DFT results

a-Si3N4 with 4.3 NH2/nm² and 4.3 NH/nm², reaction N-H* + HfCp(NMe2)3 → N-Hf(C5H5)(NMe2)2* + HNMe2 (HfCp(NMe2)3 = (cyclopentadienyl)tris(dimethylamido)hafnium) at a full inhibitor layer of butanal (bound by butanal → C4H8O*; 0.9 per nm²), A = 1.16 nm² per cell
functional: r²SCAN+rVV10
remark: not checked against measurements; its edge-sharing tetrahedra may be unusually reactive; one patch of a glass that a learned potential made; the slab has a lower form
apparent activation energy relative to the separated reactants: -0.40 eV
activation barrier from the adsorbed state: 0.78 eV
shift of the transition-state energy by the inhibitor, inhibited less uninhibited surface, each at its best site: 0.08 eV
ΔE_rxn (separated reactants → adsorbed products): -0.95 eV
reaction energy from the separated reactants to the separated products: -0.72 eV

W (110), bare, reaction MoCl5 → MoCl5* (between the inhibitors) at a full inhibitor layer of ethanol (bound by EtOH → C2H5O* + ½ H2; 6.7 per nm²), less one molecule per cell,, A = 1.48 nm² per cell
functional: rev-vdW-DF2//r²SCAN+rVV10
remark: not checked against measurements; the inhibitors move aside, over an unknown barrier; the reference layer relaxed to a lower form; the top may be a constrained point on the way into the layer
apparent activation energy relative to the separated reactants: -0.92 eV

Ru (0001), bare, reaction HfCp(NMe2)3 → C11H22HfN3* + H* (by C-H scission; HfCp(NMe2)3 = (cyclopentadienyl)tris(dimethylamido)hafnium) at a full inhibitor layer of butanoic acid (bound by nPrCOOH → C4H7O2* + ½ H2; 6.3 per nm²), less one molecule per cell,, A = 1.57 nm² per cell
functional: rev-vdW-DF2//r²SCAN+rVV10
remark: not checked against measurements; from a constrained structure, not a true saddle
apparent activation energy relative to the separated reactants: 4.98 eV
activation barrier from the adsorbed state: 5.49 eV
shift of the transition-state energy by the inhibitor, inhibited less uninhibited surface, each at its best site: 7.31 eV

bare Mo(110), reaction MoCp2H2 → C10H11Mo* + H* (by C-H scission; MoCp2H2 = bis(cyclopentadienyl)dihydridomolybdenum) at a full inhibitor layer of acetic acid (bound by AcOH → C2H3O* + O* + ½ H2; 3.9 per nm²), less one molecule per cell,, 1.54 nm² cell
functional: optB88-vdW//r²SCAN+rVV10
remark: not checked against measurements; the inhibitors move aside, over an unknown barrier
apparent activation energy relative to the separated reactants: 0.50 eV
activation barrier from the adsorbed state: 1.74 eV
shift of the transition-state energy by the inhibitor, inhibited less uninhibited surface, each at its best site: 3.05 eV

amorphous HfO2 with 6.7×10¹⁴ OH/cm², reaction Hf(NMe2)4 → HfC8H24N4(H)* (in which the surface's O-H bond parts, with what it took from the surface in brackets; Hf(NMe2)4 = tetrakis(dimethylamido)hafnium) at a full inhibitor layer of 1,2,4-triazole (bound by triazole + OH* → C2H2N3* + H2O; 4.2 per nm²), A = 1.19 nm² per cell
functional: ωB97M-V//r²SCAN+rVV10
remark: not checked against measurements; one patch of a glass that a learned potential made
apparent activation energy relative to the separated reactants: -0.89 eV
activation barrier from the adsorbed state: 0.57 eV
shift of the transition-state energy by the inhibitor, inhibited less uninhibited surface, each at its best site: 1.75 eV
ΔE_rxn (separated reactants → adsorbed products): -2.28 eV

amorphous Al2O3 with 7.2×10¹⁴ OH/cm², reaction O-H* + MoO2Cl2 → O-MoO2Cl* + HCl at a full inhibitor layer of hexanethiol (bound by HexSH + OH* → C6H13S* + H2O; 4.5 per nm²), A = 1.11 nm² per cell
functional: optB88-vdW//r²SCAN+rVV10
remark: not checked against measurements; one patch of a glass that a learned potential made; the slab has a lower form
apparent activation energy relative to the separated reactants: 0.93 eV
activation barrier from the adsorbed state: 1.44 eV
ΔE_rxn (separated reactants → adsorbed products): 0.47 eV
reaction energy from the separated reactants to the separated products: 0.33 eV

amorphous SiO2 with 4.1×10¹⁴ OH/cm², reaction O-H* + Hf(NMe2)4 → O-Hf(NMe2)3* + HNMe2 (Hf(NMe2)4 = tetrakis(dimethylamido)hafnium) at a full inhibitor layer of butylphosphonic acid (bound by BuPO3H2 + OH* → PC4H10O3* + H2O; 3.4 per nm²), A = 1.45 nm² per cell
functional: optB88-vdW//r²SCAN+rVV10
remark: not checked against measurements; from a constrained structure, not a true saddle; one patch of a glass that a learned potential made; the slab has a lower form
apparent activation energy relative to the separated reactants: 3.64 eV
activation barrier from the adsorbed state: 4.75 eV

organosilicate glass (SiCOH) with one methyl group to three Si (modelled as Si30C10O55H30), reaction Si-O + NH3 → Si-NH2 + H-O of one molecule with one Si-O bond, at one 1.63 Å bond picked for a low product, with the attacked Si bonded to 3 O and 1 C, and the leaving O to 2 Si at an angle of 151° to the bond
functional: r²SCAN on r²SCAN+rVV10 geometries
remark: barely checked against measurements; the glass is a bond-switching model; probably about 0.2 eV too low, to judge by coupled cluster on molecules
saddle-point energy (isolated molecule + pristine glass taken as zero): 1.34 eV
activation energy Ea from the lowest-energy pre-reaction state at the bond: 1.38 eV